Relaxed structures from a DFT study of the S vacancy at the intrinsic stacking fault on (111) in ZnS (F-43m)

They can include metastable forms and reference structures, such as a clean host or a free molecule. Learned potentials proposed many of the starting structures, and made any amorphous part.

A guest at one site (S95Zn96), relaxed in r2SCAN:
191
Lattice="11.4345 -6.6017 0 0 13.2034 0 0 0 24.9151" pbc="T T T"
Zn 1.906 3.689 0.115
S 0.064 0.044 2.169
S 3.747 0.044 2.169
S 5.704 -3.275 2.31
S 9.522 -3.282 2.318
S 7.602 0.027 2.306
S 11.426 0.016 2.32
S 1.906 3.319 2.345
S 5.724 3.319 2.318
S 9.542 3.327 2.31
S 3.82 6.618 2.32
S 7.644 6.629 2.306
S 1.906 9.92 2.312
Zn 5.653 -1.049 3.019
Zn 9.593 5.553 3.019
Zn 7.609 -4.375 3.092
Zn 11.413 -4.42 3.072
Zn 1.906 -1.062 3.068
Zn 9.506 -1.079 3.088
Zn 3.833 2.182 3.072
Zn 7.637 2.226 3.092
Zn 1.906 5.547 3.118
Zn 5.74 5.523 3.088
Zn 0.007 8.826 3.097
Zn 3.805 8.826 3.097
S 7.617 -4.384 5.426
S 1.906 -1.084 5.404
S 5.695 -1.073 5.377
S 9.52 -1.085 5.424
S 0.001 2.209 5.408
S 3.811 2.209 5.408
S 7.629 2.217 5.426
S 1.906 5.515 5.44
S 5.726 5.516 5.424
S 9.551 5.528 5.377
S 0.001 8.815 5.432
S 3.811 8.815 5.432
Zn 9.528 -5.489 6.197
Zn 3.81 -2.181 6.196
Zn 7.598 -2.176 6.185
Zn 11.424 -2.193 6.199
Zn 1.906 1.11 6.198
Zn 5.718 1.112 6.197
Zn 9.53 1.113 6.212
Zn 3.822 4.408 6.199
Zn 7.648 4.426 6.185
Zn 1.906 7.72 6.218
Zn 5.717 7.715 6.212
Zn 0.001 11.023 6.196
S 9.529 -5.496 8.534
S 3.811 -2.191 8.534
S 7.615 -2.191 8.527
S 11.432 -2.198 8.536
S 1.906 1.106 8.535
S 5.718 1.106 8.534
S 9.529 1.105 8.547
S 3.814 4.404 8.536
S 7.631 4.41 8.527
S 5.718 7.707 8.547
S 0.001 11.012 8.534
S 1.906 7.708 8.55
Zn 5.715 -3.293 9.327
Zn 9.521 -3.294 9.319
Zn 0 0.007 9.326
Zn 3.812 0.007 9.326
Zn 7.62 0.004 9.328
Zn 1.906 3.305 9.325
Zn 5.725 3.307 9.319
Zn 9.531 3.309 9.328
Zn -0.001 6.603 9.33
Zn 3.813 6.603 9.33
Zn 7.626 6.605 9.328
Zn 1.906 9.912 9.327
S 5.718 -3.302 11.669
S 9.528 -3.305 11.662
S 3.811 -0.002 11.667
S 7.621 -0.006 11.669
S 1.906 3.296 11.666
S 5.718 3.296 11.662
S 9.528 3.3 11.669
S 0.001 6.595 11.67
S 3.811 6.595 11.67
S 7.625 6.596 11.669
S 1.906 9.903 11.668
S 0 13.201 11.667
Zn 7.627 -2.207 12.463
Zn 1.906 1.096 12.459
Zn 5.716 1.097 12.459
Zn 9.528 1.097 12.452
Zn -0.001 4.393 12.459
Zn 3.812 4.393 12.459
Zn 7.619 4.394 12.463
Zn 1.906 7.701 12.455
Zn 5.718 7.698 12.452
Zn 9.53 7.699 12.459
Zn 0 11.001 12.46
Zn 3.812 11.001 12.46
S 7.637 -2.221 14.804
S 1.906 1.086 14.8
S 5.716 1.085 14.8
S 9.528 1.088 14.79
S 0.004 4.384 14.801
S 3.808 4.384 14.801
S 7.609 4.381 14.804
S 11.432 4.392 14.8
S 1.906 7.697 14.795
S 5.718 7.69 14.79
S 9.529 7.687 14.8
S 3.814 10.994 14.8
Zn 9.543 -3.323 15.605
Zn 3.81 -0.01 15.591
Zn 7.625 -0.017 15.575
Zn 1.906 3.281 15.596
Zn 5.703 3.278 15.605
Zn 9.524 3.288 15.576
Zn 0.001 6.589 15.569
Zn 3.811 6.589 15.569
Zn 7.62 6.585 15.575
Zn 1.906 9.898 15.588
Zn 5.722 9.89 15.576
Zn 0.001 13.193 15.591
S 9.564 -3.342 17.948
S 3.81 -0.02 17.929
S 7.627 -0.026 17.91
S 1.905 3.275 17.935
S 5.682 3.26 17.948
S 9.519 3.279 17.911
S 0 6.584 17.903
S 3.811 6.584 17.903
S 7.618 6.576 17.91
S 1.906 9.899 17.926
S 5.727 9.881 17.911
S 0.001 13.184 17.929
Zn 1.906 -1.101 18.732
Zn 5.72 -1.123 18.695
Zn 9.534 -1.127 18.687
Zn 7.612 2.176 18.691
Zn 11.432 2.183 18.682
Zn 1.905 5.485 18.68
Zn 5.712 5.474 18.687
Zn 9.525 5.479 18.695
Zn 3.814 8.784 18.682
Zn 7.634 8.777 18.691
Zn 0.039 2.154 18.781
Zn 3.772 2.154 18.781
S 5.715 -1.119 21.025
S 9.538 -1.132 21.023
S 7.605 2.172 21.027
S 11.427 2.17 21.016
S 1.906 5.483 21.015
S 5.707 5.469 21.023
S 9.531 5.482 21.025
S 3.819 8.771 21.016
S 7.641 8.774 21.027
S 0.097 2.119 21.136
S 3.714 2.119 21.136
S 1.906 12.102 21.069
Zn 9.555 -5.511 21.813
Zn 7.618 -2.223 21.788
Zn 5.691 1.091 21.813
Zn 9.519 1.075 21.794
Zn 0.013 4.351 21.767
Zn 3.798 4.351 21.767
Zn 7.627 4.379 21.788
Zn 1.906 7.685 21.79
Zn 5.727 7.676 21.794
Zn 0.008 10.969 21.792
Zn 3.803 10.969 21.792
Zn 1.905 0.951 22.303
S 9.681 -5.525 24.138
S 3.781 -2.166 24.118
S 7.626 -2.194 24.124
S 11.406 -2.182 24.118
S 5.565 1.076 24.138
S 9.479 1.121 24.129
S 3.84 4.42 24.118
S 7.62 4.407 24.124
S 1.906 7.688 24.127
S 5.767 7.723 24.129
S 0.03 11.037 24.117
Zn 0.446 0.128 24.668
Zn 3.365 0.129 24.668
Zn 5.696 -3.257 24.891
Zn 9.511 -3.336 24.902
Zn 7.532 0.018 24.888
Zn 11.393 0.045 24.901
Zn 5.734 3.265 24.902
Zn 9.55 3.344 24.891
Zn 3.853 6.647 24.901
Zn 7.714 6.619 24.888
Zn 1.906 9.896 24.884
